Simulation summary

formula  space group  case  functional  remark  result
gallium antimonide (GaSb)  -  point defect Al(Ga), with 1 × 10²⁰ cm⁻³ of charge-neutral defects  HSE06 (partly with r²SCAN force constants) + T-matrix and Boltzmann transport  the same calculation in r2SCAN missed its lab check  mean phonon-defect scattering rate at 0.5 THz (force-constant perturbation only) 0.00070 ns⁻¹; mean phonon-defect scattering rate at 1 THz (force-constant perturbation only) 0.018 ns⁻¹; mean phonon-defect scattering rate at 1.5 THz (force-constant perturbation only) 0.40 ns⁻¹; mean phonon-defect scattering rate at 2 THz (force-constant perturbation only) 1.3 ns⁻¹; mean phonon-defect scattering rate at 3 THz (force-constant perturbation only) 0.12 ns⁻¹
alpha-alumina  -  point defect Cr(Al), neutral defect with 3 unpaired electrons, concentration 1 × 10²⁰ cm⁻³  PBEsol (partly with r²SCAN force constants) + T-matrix and Boltzmann transport  the same calculation in r2SCAN missed its lab check; leaves out scattering by the defect's spin or reorientation  mean phonon-defect scattering rate at 2 THz (force-constant perturbation only) 0.062 ns⁻¹; mean phonon-defect scattering rate at 3 THz (force-constant perturbation only) 0.32 ns⁻¹; mean phonon-defect scattering rate at 4 THz (force-constant perturbation only) 1.0 ns⁻¹; mean phonon-defect scattering rate at 6 THz (force-constant perturbation only) 5.2 ns⁻¹; mean phonon-defect scattering rate at 8 THz (force-constant perturbation only) 10 ns⁻¹; mean phonon-defect scattering rate at 12 THz (force-constant perturbation only) 33 ns⁻¹
aluminum nitride (AlN)  -  point defect Cl(i), [defect] = 1×10²⁰ cm⁻³, q = +1, ignoring scattering from mobile carriers  r²SCAN + T-matrix and Boltzmann transport  this method missed its lab check on dopants that give free carriers; the defect's scattering is probably a little low  mean phonon-defect scattering rate at 2 THz (force-constant perturbation only) 0.82 ns⁻¹; mean phonon-defect scattering rate at 3 THz (force-constant perturbation only) 5.7 ns⁻¹; mean phonon-defect scattering rate at 4 THz (force-constant perturbation only) 26 ns⁻¹; mean phonon-defect scattering rate at 6 THz (force-constant perturbation only) 100 ns⁻¹; mean phonon-defect scattering rate at 8 THz (force-constant perturbation only) 130 ns⁻¹; mean phonon-defect scattering rate at 12 THz (force-constant perturbation only) 160 ns⁻¹
gallium arsenide (GaAs)  -  point defect Au(Ga), [defect] = 1×10²⁰ cm⁻³, q = -2, ignoring scattering from mobile carriers  PBEsol (partly with r²SCAN force constants) + T-matrix and Boltzmann transport  the same calculation in r2SCAN missed its lab check on dopants that give free carriers; the defect's scattering is probably a little low; from a small supercell, whose images affect the defect strongly  mean phonon-defect scattering rate at 0.5 THz (force-constant perturbation only) 0.029 ns⁻¹; mean phonon-defect scattering rate at 1 THz (force-constant perturbation only) 0.87 ns⁻¹; mean phonon-defect scattering rate at 1.5 THz (force-constant perturbation only) 81 ns⁻¹; mean phonon-defect scattering rate at 2 THz (force-constant perturbation only) 51 ns⁻¹; mean phonon-defect scattering rate at 3 THz (force-constant perturbation only) 54 ns⁻¹; mean phonon-defect scattering rate at 4 THz (force-constant perturbation only) 4.3 ns⁻¹
3C-SiC  F-43m  Sn on C's site, neutral, 1e20 defects/cm³  r²SCAN + T-matrix and Boltzmann transport  this method missed its lab check  mean phonon-defect scattering rate at 2 THz (force-constant perturbation only) 0.098 ns⁻¹; mean phonon-defect scattering rate at 3 THz (force-constant perturbation only) 0.55 ns⁻¹; mean phonon-defect scattering rate at 4 THz (force-constant perturbation only) 2.2 ns⁻¹; mean phonon-defect scattering rate at 6 THz (force-constant perturbation only) 23 ns⁻¹; mean phonon-defect scattering rate at 8 THz (force-constant perturbation only) 200 ns⁻¹; mean phonon-defect scattering rate at 12 THz (force-constant perturbation only) 100 ns⁻¹
rhombohedral indium gallium zinc oxide (ZnInGaO4)  #160  point defect Pt(In), ordered host, 1×10²⁰ defects per cm³ in charge state +1, excluding free-carrier scattering  r²SCAN + T-matrix and Boltzmann transport  this method missed its lab check on dopants that give free carriers; the defect's scattering is probably a little low; the real, disordered material conducts heat much less well  mean phonon-defect scattering rate at 0.5 THz (force-constant perturbation only) 0.0069 ns⁻¹; mean phonon-defect scattering rate at 1 THz (force-constant perturbation only) 0.10 ns⁻¹; mean phonon-defect scattering rate at 1.5 THz (force-constant perturbation only) 0.60 ns⁻¹; mean phonon-defect scattering rate at 2 THz (force-constant perturbation only) 2.8 ns⁻¹; mean phonon-defect scattering rate at 3 THz (force-constant perturbation only) 38 ns⁻¹; mean phonon-defect scattering rate at 4 THz (force-constant perturbation only) 42 ns⁻¹
cubic boron arsenide  #216  point defect H(As), 1×10²⁰ defects per cm³ in the -1 charge state, 1 unpaired spin each, H displaced from the lattice site, without phonon-carrier scattering  HSE06 (partly with r²SCAN force constants) + T-matrix and Boltzmann transport  the same calculation in r2SCAN missed its lab check on dopants that give free carriers; leaves out scattering by the defect's spin or reorientation  mean phonon-defect scattering rate at 1.5 THz (force-constant perturbation only) 1.5 ns⁻¹; mean phonon-defect scattering rate at 2 THz (force-constant perturbation only) 28 ns⁻¹; mean phonon-defect scattering rate at 3 THz (force-constant perturbation only) 38 ns⁻¹; mean phonon-defect scattering rate at 4 THz (force-constant perturbation only) 110 ns⁻¹; mean phonon-defect scattering rate at 6 THz (force-constant perturbation only) 78 ns⁻¹; mean phonon-defect scattering rate at 8 THz (force-constant perturbation only) 83 ns⁻¹
β-silicon nitride  -  point defect Na(Si), [defect] = 1×10²⁰ cm⁻³, q = -3, ignoring scattering from mobile carriers  PBEsol (partly with r²SCAN force constants) + T-matrix and Boltzmann transport  the same calculation in r2SCAN missed its lab check on dopants that give free carriers; the defect's scattering is probably a little low; this method makes the pure crystal's conductivity far too high  mean phonon-defect scattering rate at 2 THz (force-constant perturbation only) 9.7 ns⁻¹; mean phonon-defect scattering rate at 3 THz (force-constant perturbation only) 190 ns⁻¹; mean phonon-defect scattering rate at 4 THz (force-constant perturbation only) 160 ns⁻¹; mean phonon-defect scattering rate at 6 THz (force-constant perturbation only) 280 ns⁻¹; mean phonon-defect scattering rate at 8 THz (force-constant perturbation only) 220 ns⁻¹; mean phonon-defect scattering rate at 12 THz (force-constant perturbation only) 180 ns⁻¹
cubic diamond (carbon)  -  point defect Sc(C), [defect] = 1×10²⁰ cm⁻³, q = -1, ignoring scattering from mobile carriers  r²SCAN + T-matrix and Boltzmann transport  this method missed its lab check on dopants that give free carriers  mean phonon-defect scattering rate at 4 THz (force-constant perturbation only) 5.2 ns⁻¹; mean phonon-defect scattering rate at 6 THz (force-constant perturbation only) 97 ns⁻¹; mean phonon-defect scattering rate at 8 THz (force-constant perturbation only) 730 ns⁻¹; mean phonon-defect scattering rate at 12 THz (force-constant perturbation only) 100 ns⁻¹; mean phonon-defect scattering rate at 16 THz (force-constant perturbation only) 190 ns⁻¹; mean phonon-defect scattering rate at 24 THz (force-constant perturbation only) 130 ns⁻¹
zinc blende Ge0.5Si0.5  #216  point defect H(i), ordered host, 1×10²⁰ defects per cm³ in charge state +1, excluding free-carrier scattering  PBEsol (partly with r²SCAN force constants) + T-matrix and Boltzmann transport  the same calculation in r2SCAN missed its lab check on dopants that give free carriers; the real, disordered material conducts heat much less well; rough, as an atom is too loosely held to be harmonic  mean phonon-defect scattering rate at 0.5 THz (force-constant perturbation only) 0.0032 ns⁻¹; mean phonon-defect scattering rate at 1 THz (force-constant perturbation only) 0.067 ns⁻¹; mean phonon-defect scattering rate at 1.5 THz (force-constant perturbation only) 1.4 ns⁻¹; mean phonon-defect scattering rate at 2 THz (force-constant perturbation only) 94 ns⁻¹; mean phonon-defect scattering rate at 3 THz (force-constant perturbation only) 34 ns⁻¹; mean phonon-defect scattering rate at 4 THz (force-constant perturbation only) 17 ns⁻¹
zinc blende boron nitride  -  point defect Ta(B), [defect] = 1×10²⁰ cm⁻³, q = +2, ignoring scattering from mobile carriers  HSE06 (partly with r²SCAN force constants) + T-matrix and Boltzmann transport  the same calculation in r2SCAN missed its lab check on dopants that give free carriers; the defect's scattering is probably a little low; from a small supercell, whose images affect the defect strongly  mean phonon-defect scattering rate at 3 THz (force-constant perturbation only) 1.2 ns⁻¹; mean phonon-defect scattering rate at 4 THz (force-constant perturbation only) 4.4 ns⁻¹; mean phonon-defect scattering rate at 6 THz (force-constant perturbation only) 37 ns⁻¹; mean phonon-defect scattering rate at 8 THz (force-constant perturbation only) 260 ns⁻¹; mean phonon-defect scattering rate at 12 THz (force-constant perturbation only) 230 ns⁻¹; mean phonon-defect scattering rate at 16 THz (force-constant perturbation only) 150 ns⁻¹
monoclinic ZrO2  P21/c  H on O's site, threefold O site, charge +1, no free-carrier scattering, 1e20 defects/cm³  r²SCAN + T-matrix and Boltzmann transport  this method missed its lab check on dopants that give free carriers; the defect's scattering is probably a little low; the host's anharmonic force constants fit less well than usual  mean phonon-defect scattering rate at 1.5 THz (force-constant perturbation only) 0.63 ns⁻¹; mean phonon-defect scattering rate at 2 THz (force-constant perturbation only) 2.0 ns⁻¹; mean phonon-defect scattering rate at 3 THz (force-constant perturbation only) 15 ns⁻¹; mean phonon-defect scattering rate at 4 THz (force-constant perturbation only) 37 ns⁻¹; mean phonon-defect scattering rate at 6 THz (force-constant perturbation only) 68 ns⁻¹; mean phonon-defect scattering rate at 8 THz (force-constant perturbation only) 84 ns⁻¹